Simulation summary

Crystal & Case & Theory & Result \\
\hline
pre-reaction complex of the gas-phase oxidative addition Ni(PF$_{3}$)$_{3}$ + SiH$_{2}$Cl$_{2}$ → Ni(SiH$_{2}$Cl)Cl(PF$_{3}$)$_{3}$ & S = 0 & ωB97X-D3(BJ) & ΔS(298 K, 1 bar) relative to separated reactants -173.1 J/(mol K); d(Ni–H) of the additional bond between the reactants 1.54 Å; Mayer bond index of the additional Ni–H bond joining the two reactants 0.43; Hirshfeld fragment charge (first reactant) 0.07 e \\
reactant complex of the gas-phase oxidative addition Ir(acac)(CO) + NH3 → IrH(acac)(NH2)(CO) & singlet; acac: acetylacetonate & ωB97X-D3(BJ) & ΔS(298 K, 1 bar) relative to separated reactants -153.2 J/(mol K); Hirshfeld fragment charge (first reactant) -0.30 e \\
reactant complex (RC) of the protolysis ScCl$_{3}$(g) + HCOOH(g) → Sc(HCOO)Cl$_{2}$(g) + HCl(g) & S = 0 & ωB97X-D3(BJ) & ΔS(298 K, 1 bar) relative to separated reactants -158.1 J/(mol K); Hirshfeld fragment charge (first reactant) -0.22 e \\
product complex of the gas-phase protolysis Rh(acac)3 + HI → Rh(acac)2I + Hacac & singlet; Hacac: acetylacetone (enol), acac: acetylacetonate & ωB97X-D3(BJ) & ΔS(298 K, 1 bar) relative to separated reactants -132.9 J/(mol K); Hirshfeld fragment charge (first reactant) 0.17 e \\
intermediate in the gas-phase exchange of ligands between Ga(CH$_{3}$)$_{3}$ and BH$_{3}$ to give GaH(CH$_{3}$)$_{2}$ and BH$_{2}$CH$_{3}$ & S = 0, new bonds formed and old bonds not yet broken & ωB97X-D3(BJ) & ΔS(298 K, 1 bar) relative to separated reactants -152.9 J/(mol K); d(Ga–B) of the additional bond between the reactants 2.24 Å; Mayer bond index of the additional Ga–B bond joining the two reactants 0.29; Hirshfeld fragment charge (first reactant) 0.26 e \\
reactant complex of the gas-phase reaction Ru(C2H5)Cp(CO) + C6H5OH → RuH(OC6H5)(C2H5)Cp(CO) & singlet; second reactant: a molecular model of a phenolic hydroxyl; surface modeled: an oxidised carbon mask, or a resist & ωB97X-D3(BJ) & ΔS(298 K, 1 bar) relative to separated reactants -171.4 J/(mol K); Hirshfeld fragment charge (first reactant) 0.06 e \\
product complex of the gas-phase reaction Al(CH3CH(CH3)O)(CH3)2 + HOSiH2OSiH2OH → Al(OSiH2OSiH2OH)(CH3)2 + CH3CH(CH3)OH & singlet; path: proton relay through the neighboring OH; second reactant: a molecular model of a pair of neighbouring silanols; surface modeled: silica & ωB97X-D3(BJ) & ΔS(298 K, 1 bar) relative to separated reactants -222.6 J/(mol K); Hirshfeld fragment charge (first reactant) 0.14 e \\
reactant complex of the gas-phase oxidative addition RhCp + SiH2Cl2 → Rh(SiH2Cl)CpCl & triplet state & ωB97X-D3(BJ) & ΔS(298 K, 1 bar) relative to separated reactants -149.1 J/(mol K); d(Rh–H) of the additional bond between the reactants 1.62 Å; Mayer bond index of the additional Rh–H bond joining the two reactants 0.61; Hirshfeld fragment charge (first reactant) 0.22 e; excess of spin-up over spin-down electrons on the first reactant's atoms 1.85 \\
reactant complex of the gas-phase reaction Hf(CH3)2Cp2 + Si(OH)(OSiH3)3 → Hf(OSi(OSiH3)3)(CH3)2Cp + CpH & singlet; second reactant: a molecular model of a lone silanol; surface modeled: silica & ωB97X-D3(BJ) & ΔS(298 K, 1 bar) relative to separated reactants -198.9 J/(mol K); Hirshfeld fragment charge (first reactant) 0.06 e \\
post-reaction complex of the gas-phase protolysis GaF$_{3}$ + HCl → GaClF$_{2}$ + HF & S = 0 & ωB97X-D3(BJ) & ΔS(298 K, 1 bar) relative to separated reactants -112.0 J/(mol K); Hirshfeld fragment charge (first reactant) -0.06 e \\
complex formed between HCl and Si(NH$_{2}$)$_{4}$ in the gas phase before they react to yield NH$_{3}$ and SiCl(NH$_{2}$)$_{3}$ & singlet; second reactant: a molecular model of an amino group; surface modeled: silicon nitride & ωB97X-D3(BJ) & ΔS(298 K, 1 bar) relative to separated reactants -122.8 J/(mol K); Hirshfeld fragment charge (first reactant) -0.17 e \\
exit-channel complex of the gas-phase IrCl3 + BH3 → IrHCl2 + BH2Cl ligand exchange & triplet state & ωB97X-D3(BJ) & ΔS(298 K, 1 bar) relative to separated reactants -150.0 J/(mol K); d(Ir–B) of the additional bond between the reactants 2.33 Å; Mayer bond index of the additional Ir–B bond joining the two reactants 0.24; d(Ir–H) of the additional bond between the reactants 1.92 Å; Mayer bond index of the additional Ir–H bond joining the two reactants 0.25; d(Cl–B) of the additional bond between the reactants 1.95 Å \\
reactant complex of the gas-phase reaction Mo(MeCp)(CO)2(NO) + Si(NH2)4 → Mo(NH2)(CO)2(NO) + Si(NH2)3(cyclo[C(CH3)CHCHCHCH]) & singlet; second reactant: a molecular model of an amino group; surface modeled: silicon nitride & ωB97X-D3(BJ) & ΔS(298 K, 1 bar) relative to separated reactants -162.1 J/(mol K); Hirshfeld fragment charge (first reactant) 0.00 e \\
intermediate in the gas-phase exchange of ligands between ScCl$_{3}$ and AlH(CH$_{3}$)$_{2}$ to give ScHCl$_{2}$ and Al(CH$_{3}$)$_{2}$Cl & S = 0, new bonds formed and old bonds not yet broken & ωB97X-D3(BJ) & ΔS(298 K, 1 bar) relative to separated reactants -165.6 J/(mol K); d(Sc–Al) of the additional bond between the reactants 3.02 Å; Mayer bond index of the additional Sc–Al bond joining the two reactants 0.19; Hirshfeld fragment charge (first reactant) -0.01 e \\
reactant complex of the gas-phase ligand exchange Ru(C2H5)Cp(CO)2 + Al(CH3)2Cl → RuCpCl(CO)2 + Al(C2H5)(CH3)2 & S = 0 & ωB97X-D3(BJ) & ΔS(298 K, 1 bar) relative to separated reactants -180.5 J/(mol K); d(O–Al) of the additional bond between the reactants 2.12 Å; Mayer bond index of the additional O–Al bond joining the two reactants 0.31; Hirshfeld fragment charge (first reactant) 0.22 e \\
an intermediate of the gas-phase ligand exchange ScCp2Cl + BH3 → ScHCp2 + BH2Cl & singlet, with both the old and the new bonds & ωB97X-D3(BJ) & ΔS(298 K, 1 bar) relative to separated reactants -161.7 J/(mol K); d(Sc–B) of the additional bond between the reactants 2.71 Å; Mayer bond index of the additional Sc–B bond joining the two reactants 0.18; Hirshfeld fragment charge (first reactant) 0.26 e \\